Simulation summary

Q: What does CCSD(T)//ωB97X-D3(BJ) give for H-atom loss on electron ionization of gaseous CHI (products: CI⁺ + H + 2 e⁻) (remark: a ground state's spin is unsure; spin-contaminated)?
A: The thermochemical threshold at 0 K is 11.79 eV.

Task: estimate the r2SCAN-D4//ωB97X-D3(BJ) result for the gas-phase dissociative ionization e⁻ + IrCp(CO)(N2) → Ir(CO)(N2)⁺ + Cp + 2 e⁻ (remark: not checked against measurements).
Answer: thermochemical threshold at 0 K 11.96 eV

Q: What does ωB97M-V//ωB97X-D3(BJ) give for the gas-phase dissociative ionization e⁻ + Nb(NtBu)H → Nb(NtBu) + H⁺ + 2 e⁻ (remark: not checked against measurements)?
A: The thermochemical threshold at 0 K is 16.34 eV.

Task: estimate the B2GP-PLYP-D3(BJ)//ωB97X-D3(BJ) result for the gas-phase dissociative electron attachment e⁻ + Fe(CO)3(NCMe) → Fe(CO)3⁻ + MeCN (NCMe: acetonitrile) (remark: not checked against measurements; spin-contaminated; a ground state's spin is unsure).
Answer: thermochemical threshold at 0 K -0.59 eV

Q: What does ωB97M-V//ωB97X-D3(BJ) give for e + NbBr → Nb+ + Br- + e (ion-pair production, gas phase) (remark: not checked against measurements; an atom's spin-orbit lowering may be too small)?
A: The thermochemical threshold at 0 K is 7.19 eV.

Task: estimate the CCSD(T)//ωB97X-D3(BJ) result for the gas-phase dissociative ionization e⁻ + SiMe2(NCO) → SiMe(NCO)⁺ + CH3 + 2 e⁻ (remark: not checked against measurements).
Answer: thermochemical threshold at 0 K 10.74 eV

Task: estimate the r2SCAN-D4//ωB97X-D3(BJ) result for the gas-phase ion-pair formation e⁻ + Hf(NMe2)(OH)3 → Hf(NMe2)(OH)2⁺ + OH⁻ + e⁻ (remark: not checked against measurements).
Answer: thermochemical threshold at 0 K 9.87 eV

Q: What does CCSD(T)//ωB97X-D3(BJ) give for the fragmentation of an isolated NiCl2(NH3) molecule into NiCl2⁻ and NH3 upon electron attachment (remark: not checked against measurements)?
A: The thermochemical threshold at 0 K is -1.81 eV.

Q: What does ωB97M-V//ωB97X-D3(BJ) give for the gas-phase dissociative ionization e⁻ + Sn(CH2Ph)Cl3 → SnCl3 + CH2Ph⁺ + 2 e⁻ (remark: not checked against measurements)?
A: The thermochemical threshold at 0 K is 9.59 eV.

Q: What does PBE0-D3(BJ)//ωB97X-D3(BJ) give for the reaction Hf(SH)4(g) + e⁻ → Hf(SH)3⁺(g) + SH(g) + 2e⁻ (remark: not checked against measurements)?
A: The thermochemical threshold at 0 K is 11.03 eV.

Task: estimate the ωB97M-V//ωB97X-D3(BJ) result for the electron-attachment-induced fragmentation of vapor-phase CClI into CCl⁻ and neutral I (remark: not checked against measurements).
Answer: thermochemical threshold at 0 K 0.67 eV

Q: What does CCSD(T)//ωB97X-D3(BJ) give for the gas-phase dissociative electron attachment e⁻ + Zr(NEt2) → Zr + NEt2⁻ (remark: not checked against measurements; a ground state's spin is unsure; an atom's spin-orbit lowering may be too small)?
A: The thermochemical threshold at 0 K is 2.87 eV.

Task: estimate the PBE0-D3(BJ)//ωB97X-D3(BJ) result for the gas-phase dissociative electron attachment e⁻ + ZrCl3(NMe2) → ZrCl3 + NMe2⁻ (remark: not checked against measurements).
Answer: thermochemical threshold at 0 K 3.37 eV

Task: estimate the r2SCAN-D4//ωB97X-D3(BJ) result for the electron-attachment-induced fragmentation of vapor-phase HfClBr3 into HfClBr2⁻ and neutral Br (remark: not checked against measurements).
Answer: thermochemical threshold at 0 K 3.44 eV

Task: estimate the PBE0-D3(BJ)//ωB97X-D3(BJ) result for O-atom loss on electron ionization of gaseous CrOF2 (products: CrF2⁺ + O + 2 e⁻) (remark: not checked against measurements).
Answer: thermochemical threshold at 0 K 14.37 eV

Task: estimate the PBE0-D3(BJ)//ωB97X-D3(BJ) result for the gas-phase dissociative ionization e⁻ + HfCp2Cl2 → HfCpCl2 + Cp⁺ + 2 e⁻ (remark: not checked against measurements).
Answer: thermochemical threshold at 0 K 12.11 eV

Task: estimate the B2GP-PLYP-D3(BJ)//ωB97X-D3(BJ) result for the gas-phase dissociative ionization e⁻ + SnMe3(NHMe) → SnMe2(NHMe) + CH3⁺ + 2 e⁻ (remark: not checked against measurements).
Answer: thermochemical threshold at 0 K 12.55 eV

Task: estimate the CCSD(T)//ωB97X-D3(BJ) result for the gas-phase dissociative ionization e⁻ + MgH(tBu) → MgH + tBu⁺ + 2 e⁻ (remark: not checked against measurements).
Answer: thermochemical threshold at 0 K 8.94 eV

Task: estimate the ωB97M-V//ωB97X-D3(BJ) result for the gas-phase dissociative electron attachment e⁻ + TeH(vinyl) → Te(vinyl)⁻ + H (remark: not checked against measurements).
Answer: thermochemical threshold at 0 K 0.74 eV

Q: What does ωB97M-V//ωB97X-D3(BJ) give for the gas-phase dissociative ionization e⁻ + ZrCp(NMe2)2 → Zr(NMe2)2⁺ + Cp + 2 e⁻ (remark: not checked against measurements)?
A: The thermochemical threshold at 0 K is 9.98 eV.

Q: What does r2SCAN-D4//ωB97X-D3(BJ) give for the gas-phase dissociative electron attachment e⁻ + SF2Br → SF2 + Br⁻ (remark: not checked against measurements)?
A: The thermochemical threshold at 0 K is -2.26 eV.

Q: What does r2SCAN-D4//ωB97X-D3(BJ) give for electron attachment to an isolated GaCl(OH)2 molecule with dissociation into neutral GaCl(OH) and the OH⁻ anion (remark: not checked against measurements)?
A: The thermochemical threshold at 0 K is 2.50 eV.

Q: What does r2SCAN-D4//ωB97X-D3(BJ) give for electron attachment to an isolated GeF(OH) molecule with dissociation into neutral GeF and the OH⁻ anion (remark: not checked against measurements)?
A: The thermochemical threshold at 0 K is 2.94 eV.

Q: What does B2GP-PLYP-D3(BJ)//ωB97X-D3(BJ) give for the gas-phase dissociative ionization e⁻ + SiEtCl2 → SiCl2⁺ + C2H5 + 2 e⁻ (remark: not checked against measurements)?
A: The thermochemical threshold at 0 K is 11.41 eV.

Q: What does r2SCAN-D4//ωB97X-D3(BJ) give for the gas-phase dissociative ionization e⁻ + SnMe(OMe) → SnMe⁺ + OCH3 + 2 e⁻ (remark: not checked against measurements)?
A: The thermochemical threshold at 0 K is 10.10 eV.

Q: What does r2SCAN-D4//ωB97X-D3(BJ) give for the gas-phase dissociative ionization e⁻ + WCl4 → WCl3⁺ + Cl + 2 e⁻ (remark: not checked against measurements; a ground state's spin is unsure)?
A: The thermochemical threshold at 0 K is 12.09 eV.

Task: estimate the PBE0-D3(BJ)//ωB97X-D3(BJ) result for the gas-phase dissociative electron attachment e⁻ + TaCl4(OiPr) → TaCl4 + OiPr⁻ (remark: not checked against measurements).
Answer: thermochemical threshold at 0 K 2.47 eV

Task: estimate the CCSD(T)//ωB97X-D3(BJ) result for the gas-phase dissociative ionization e⁻ + CF2=CFCH=CH2 → C2F3 + C2H3⁺ + 2 e⁻ (parent molecule: 1,1,2-trifluoro-1,3-butadiene).
Answer: thermochemical threshold at 0 K 13.95 eV

Q: What does ωB97M-V//ωB97X-D3(BJ) give for the gas-phase dissociative electron attachment e⁻ + RhH(PF3) → RhH + PF3⁻ (remark: not checked against measurements; unsure, as CCSD(T) disagrees)?
A: The thermochemical threshold at 0 K is 2.27 eV.

Q: What does CCSD(T)//ωB97X-D3(BJ) give for the gas-phase electron-impact dissociative ionization TiHCl3 + e⁻ → Cl⁺ + TiHCl2 + 2e⁻ (remark: not checked against measurements; some of this molecule's thresholds have a large triples correction)?
A: The thermochemical threshold at 0 K is 17.21 eV.

Task: estimate the ωB97M-V//ωB97X-D3(BJ) result for the gas-phase dissociative ionization e⁻ + SiCl(NMe2) → Si(NMe2) + Cl⁺ + 2 e⁻ (remark: not checked against measurements).
Answer: thermochemical threshold at 0 K 17.60 eV

Q: What does r2SCAN-D4//ωB97X-D3(BJ) give for the gas-phase dissociative ionization e⁻ + BCl3(NMe3) → BCl3 + NMe3⁺ + 2 e⁻ (remark: not checked against measurements)?
A: The thermochemical threshold at 0 K is 8.69 eV.